| compound | space group | functional | compression modulus [GPa] |
|---|---|---|---|
| tetragonal PdAu8 | I4/mmm | EAM (force field) | 170 |
| tetragonal Mg2Ni4C | I41/amd | MACE-MPA-0 (machine-learned potential) | 127 |
| ZrFeSb | P63mc | PBEsol | 138 |
| AlB2P2As | I-4m2 | PET-OMAD-S+D3(BJ) (machine-learned potential) | 126 |
| tetragonal Ti6VCrMn8 | I4/mmm | r²SCAN | 212 |
| rhombohedral Sc2C3N6 | R32 | PET-OMAD-S (machine-learned potential) | 92 |
| monoclinic In7GaSe8 | Cm | rVV10 | 28 |
| Pt3In8Ga | Pm-3m | PBEsol | 86 |
| rhombohedral Rh2AgSn4 | R-3m | PBEsol | 104 |
| Al5B2N7 | R3m | PBEsol | 225 |
| TiNb2Mo3 | Cmm2 | PBEsol | 207 |
| trigonal SnB2O3F2 | P31m | rVV10 | 71 |
| trigonal BaGeOsO6 | P312 | PBEsol | 93 |
| tetragonal LaY4Al5 | P4/mmm | PBEsol | 65 |
| tetragonal MgAl2Se4 | I-42m | PBEsol | 39 |
| Y4PtCu3 | Pmm2 | PBEsol | 82 |
| monoclinic YbHO2 | - | r²SCAN | 132 |
| AgAuHgO4 | P-1 | MACE-MPA-0 (machine-learned potential) | 82 |
| monoclinic SrYCuS3 | P21/m | PBEsol | 62 |
| hexagonal ScAgGa | P63/mmc | PET-MAD-S 1.6 (machine-learned potential) | 88 |
| tetragonal ZrTiSn | P4/nmm | PBEsol | 118 |
| ZrPdGe | Pnma | r²SCAN | 160 |
| monoclinic Mg2TeCl2 | C2/m | rev-vdW-DF2 | 27 |
| tetragonal Zr5TiPd10 | I4mm | PET-OMat-S (machine-learned potential) | 143 |
| Hg2SeS | P21/m | rev-vdW-DF2 | 21 |
| orthorhombic TiNb2Si6 | C222 | PET-OMat-S (machine-learned potential) | 161 |
| ZrW2MoN2 | P4mm | PBEsol | 267 |
| monoclinic WMo2Al8 | C2/m | PBEsol | 153 |
| hexagonal TiZnGa | P-6m2 | PBEsol | 125 |
| orthorhombic W2Mo4AlGa | Pmmm | PET-OMAD-S (machine-learned potential) | 238 |
| tetragonal AlInN2 | P4/mmm | SevenNet-0 (machine-learned potential) | 239 |
| W2IrRh | P4/mmm | PET-OMat-S (machine-learned potential) | 307 |